DFT results

CaSb2 (calcium diantimonide), (010)-oriented film, ~9 Å thick, outermost Ca replaced by Eu / PBE+U / total magnetic moment per atom 1.16 μB per atom
intermetallic Pt2Sn3 in P63/mmc, #194, neutral Sn vacancy (VSn) (6-fold site), 30-atom simulation cell / PBEsol / mean density of states in a window of roughly ±0.4 eV centred on EF 0.377 states/eV per atom
PdPtBr2Cl2, sheet / HSE06 (remark: doubtful: it includes the strain energy of another functional's geometry) / enthalpy of mixing from the two-dimensional end members PdPtCl4 and PdPtBr4 of the same structure type -1.005 meV atom⁻¹
Na3SbO4 (sodium orthoantimonate) in P2/c, #13 / PBE+D4 / calculated widest gap in the density of states around EF 2.339 eV / calculated energy gap between occupied and unoccupied states 2.339 eV